Within r2SCAN with spin-orbit coupling in second variation, W₂FeB₂ in P4/mbm, No. 127 is found to have a r2SCAN orbital moment on the atom with the largest magnetic moment of 0.123 μB.
Within r2SCAN with spin-orbit coupling in second variation, Fe₂MnGa in I4/mmm, No. 139 is found to have a r2SCAN orbital moment on the atom with the largest magnetic moment of 0.006 μB.
ZnCoF₆ in R3̄, No. 148 was studied in r2SCAN with spin-orbit coupling in second variation, where its r2SCAN orbital moment on the atom with the largest magnetic moment equals 0.037 μB.
Mn₆NiPdN₂ in P4/mmm, No. 123 was studied in r2SCAN with spin-orbit coupling in second variation, where its r2SCAN orbital moment on the atom with the largest magnetic moment equals 0.003 μB.
Sc₃Fe₈Al in R3m, No. 160 was studied in r2SCAN with spin-orbit coupling in second variation, where its r2SCAN orbital moment on the atom with the largest magnetic moment equals 0.040 μB.
Within r2SCAN with spin-orbit coupling in second variation, HfFe₃B₂ in P6/mmm, No. 191 is found to have a r2SCAN orbital moment on the atom with the largest magnetic moment of 0.050 μB.
Fe₄Ni₁₅Zn in P4/mmm, No. 123 was studied in r2SCAN with spin-orbit coupling in second variation, where its r2SCAN orbital moment on the atom with the largest magnetic moment equals 0.044 μB.
Within r2SCAN with spin-orbit coupling in second variation, Mn₂Pd₃ in I4/mmm, No. 139 is found to have a r2SCAN orbital moment on the atom with the largest magnetic moment of 0.006 μB.
Within r2SCAN with spin-orbit coupling in second variation, MnPd₄ in I4/m, No. 87 is found to have a r2SCAN orbital moment on the atom with the largest magnetic moment of 0.010 μB.
Within r2SCAN with spin-orbit coupling in second variation, Fe₂Ni₉Cu in P4/mmm, No. 123 is found to have a r2SCAN orbital moment on the atom with the largest magnetic moment of 0.043 μB.
Fe₃Ge₂Si in P6/mmm, No. 191 was studied in r2SCAN with spin-orbit coupling in second variation, where its r2SCAN orbital moment on the atom with the largest magnetic moment equals 0.043 μB.
Within r2SCAN with spin-orbit coupling in second variation, Fe₃Co₄Al in P4/mmm, No. 123 is found to have a r2SCAN orbital moment on the atom with the largest magnetic moment of 0.043 μB.
Within r2SCAN with spin-orbit coupling in second variation, Fe₁₁Co₅ in P4/mmm, No. 123 is found to have a r2SCAN orbital moment on the atom with the largest magnetic moment of 0.042 μB.
Within r2SCAN with spin-orbit coupling in second variation, Fe₅GeB₂ in I4/mcm, No. 140 is found to have a r2SCAN orbital moment on the atom with the largest magnetic moment of 0.042 μB.
Within r2SCAN with spin-orbit coupling in second variation, CoZn₃ in I4/mmm, No. 139 is found to have a r2SCAN orbital moment on the atom with the largest magnetic moment of 0.054 μB.
Within r2SCAN with spin-orbit coupling in second variation, MnPt in P4/mmm is found to have a r2SCAN orbital moment on the atom with the largest magnetic moment of 0.021 μB.
Within r2SCAN with spin-orbit coupling in second variation, Fe₃Al₂Ge in P3̄m1, No. 164 is found to have a r2SCAN orbital moment on the atom with the largest magnetic moment of 0.063 μB.
Within r2SCAN with spin-orbit coupling in second variation, Fe₃SnSi₂ in P6/mmm, No. 191 is found to have a r2SCAN orbital moment on the atom with the largest magnetic moment of 0.040 μB.